Computed values

Within HISS, an O vacancy with added H near the interface of amorphous La2O3 on amorphous SiO2 (3.1 Å into the amorphous La2O3 from interface 1) (remark: one site in one model; the glass itself may hold the carrier; the same calculation in HSE06 missed its lab check) is found to have a thermodynamic transition level ε(+1/0) relative to the valence band maximum of amorphous La2O3 of 4.65 eV and a thermodynamic transition level ε(0/-1) relative to the valence band maximum of amorphous La2O3 of 4.94 eV.
Within HSE, oxygen vacancy (V_O) close to the interface between amorphous La2O3 and amorphous HfO2 (mixed Hf/La coordination (3 Hf, 1 La), 1.3 Å inside a-HfO2 from interface 1) (remark: one site in one model; the glass itself may hold the carrier; the defect moves or rebonds away from this site; a lower structure may be missing; this method missed its lab check) is found to have a thermodynamic transition level ε(+2/0) relative to the valence band maximum of amorphous La2O3 of 3.90 eV, a thermodynamic transition level (+2/0), energy below the conduction band minimum of amorphous La2O3 of 0.83 eV, a thermodynamic transition level ε(+2/0) relative to the valence band maximum of amorphous HfO2 of 4.58 eV and a thermodynamic transition level (+2/0), energy below the conduction band minimum of amorphous HfO2 of 0.98 eV.